Computed values

Ag₂Ba₂S₂Se in C2/m, (001) slab, film thickness 11.9 Å / rev-vdW-DF2 / EA 3.36 eV
HfN in P6₃/mmc, (101̄0) slab, film thickness 10.8 Å / r²SCAN / surface formation energy 2.25 J m⁻²
LiO₃ in Imm2, (100) slab, film thickness 6.8 Å / HSE / mean density of states in a window of roughly ±0.2 eV centred on EF 0.298 states/eV per atom
Si₄SOSe₆ in Cm / MACE-MPA-0+D3(BJ) (machine-learned potential) / bulk modulus 18 GPa
Bi2Sb4SeTe8 in C2/m / HSEsol / computed minimum vertical band gap 0.415 eV / hole conductivity effective mass (directional harmonic mean) 0.128 m0
RbFr₄Br₅ in Immm, (001) slab, film thickness 12.8 Å / GGA-PBEsol / computed band gap Eg 3.44 eV
Mo₂WGe₆ in Fmmm, (100) slab, film thickness 7.0 Å / r²SCAN / mean density of states in a window of roughly ±0.2 eV centred on EF 0.676 states/eV per atom
ZnFr₂Te₂ in C2/c, point defect Va_Zn⁰, 30-atom supercell / r²SCAN+D3(BJ)-ATM / net μ_spin per cell 2 Bohr magnetons / largest local spin magnetic moment μ_spin 0.265 Bohr magnetons
InSeO₃F in P1̄, (001) slab, film thickness 13.0 Å / GGA-PBEsol / E_vac − E_VBM 7.05 eV
TiPd2In in P63/mmc / BEEF-vdW / mean density of states in a window of roughly ±0.2 eV centred on EF 0.452 states/eV per atom
PbBaF₆ in R3̄, (112̄0) slab, film thickness 3.7 Å / GGA-PBEsol / E_vac − E_VBM 9.11 eV
Hf₂As in P31m, point defect Sb_As (site 1 of 2), substitution level 1/9 / optB88-vdW / mean density of states in a window of roughly ±0.4 eV centred on EF 0.705 states/eV per atom
Sc2HfIn in P4/mmm / GAM / mean density of states in a window of roughly ±0.4 eV centred on EF 0.979 states/eV per atom
Zr₂Sc₂Se₃S₃ in Pm / AM05 (remark: doubtful: it includes the strain energy of another functional's geometry) / mixing energy relative to ScZrSe₃ and ScZrS₃ in the P6̄c2 structure 3.114 meV atom⁻¹
SnCa₂O₄ in Pbam, (100) slab, film thickness 8.6 Å / SG4 (remark: doubtful: it includes the strain energy of another functional's geometry) / surface formation energy 1.57 J m⁻²
AlNbTiN in P6̄m2, point defect Va_N⁰, 32-atom supercell / r²SCAN / mean outward relaxation of the nearest neighbours around the defect 0.022 Å / maximum atomic displacement in the host lattice 0.039 Å
AgPdYMg in F4̄3m / rVV10 (remark: doubtful: it includes the strain energy of another functional's geometry) / formation energy -0.55 eV/atom
Hf8C4N3 in C2/m, Zr substituting for Hf (next to 4 C and 1 N), 1 in 16 / HSE / mean density of states in a window of roughly ±0.4 eV centred on EF 0.199 states/eV per atom
CuAs₇PS₇Br in P2₁/c, point defect Te_Br, substitution level 1/4 / r²SCAN+D3(BJ) / substitution energy E_sub 2.27 eV
SnNiSc in Pnma, (100) slab, film thickness 6.6 Å / MACE-MPA-0 (machine-learned potential) / surface formation energy 1.33 J m⁻²
GeSiO₄ in I4̄, point defect Ga_Ge, substitution level 1/5 / r²SCAN / net μ_spin per cell 1 Bohr magnetons / largest local spin magnetic moment μ_spin 0.151 Bohr magnetons
Tl₂AgPdCl₆ in Fm3̄m, point defect Tl_Ag⁰, 40 atoms per supercell, pure elements as reference / LDA (remark: doubtful: it includes the strain energy of another functional's geometry) / E_form -0.88 eV
IrSn in P-3m1, W substituting for Sn, 1 in 18 / GGA-PBEsol / substitution energy E_sub 1.14 eV
IrO2 in P42/mnm, Te substituting for Ir, 1 in 16 / MACE-MPA-0 (machine-learned potential) / substitution energy E_sub 0.18 eV
Pt₈Ti in I4/mmm, point defect Li_Pt (next to 11 Pt and 1 Ti), 4.17% Li doping / optB88-vdW / mean density of states in a window of roughly ±0.4 eV centred on EF 0.761 states/eV per atom
Sr₂GeS₄ in P2₁/m, point defect Lu_Sr (site 2 of 2), substitution level 1/8 / SCAN0 (remark: doubtful) / computed largest Eg near the Fermi energy 1.815 eV / computed HOMO-LUMO energy gap ΔEHL 1.815 eV
In3TeF7 in Cm / HSE06+D3(BJ) / computed band gap Eg 3.28 eV
SnMgYb in P31m, point defect Va_Sn⁰ (next to 3 Mg and 6 Yb), 27 atoms per supercell, pure elements as reference / MS-PBEl (remark: doubtful: it includes the strain energy of another functional's geometry) / E_form 2.86 eV
W₃TaS₅Se₃ in Cm, point defect S_Se⁰ (site 1 of 3), 24 atoms per supercell, pure elements as reference / rVV10 / E_form -0.61 eV
HgCu₂SiS₂Se₂ in Fmm2 / r²SCAN / a 7.920 Å / b-axis length 7.962 Å / cell parameter along the c axis 10.57 Å / mass density 5.756 g/cm3 / mean distance to the closest neighbouring atom 2.282 Å / shortest nearest-neighbor distance 2.153 Å
Ag₆RbCsTeS₃ in Cm / HSE / formation energy -0.51 eV/atom
Co₄WTi₅ in P4/mmm, (110) slab, film thickness 4.3 Å / r²SCAN+rVV10 / E_vac − EF 4.22 eV